oxygen interstitial (O_i) in a-In-Ga-Zn-O with In:Ga:Zn = 1:1:2, peroxo site, q = 0 geometry: d(O–Ga) = 1.94 Å, d(O–Zn) = 1.98 and 2.24 Å, d(O′–Zn) = 2.09 and 2.22 Å / r²SCAN (remark: a learned potential made the glass; not checked against measurements, and a related check on crystals missed; one site in one model) / (0/2−) level relative to the valence band maximum 0.42 eV
Mo(HN(CH3)2)(N(CH3)2)3(NH2) adsorbed on Mo/N-terminated β-Mo2N(001) / rev-vdW-DF2 (remark: this method missed its lab check) / formation energy w.r.t. Mo(s) + CH$_{4}$(g) + NH$_{3}$(g) + H$_{2}$(g) 3.70 eV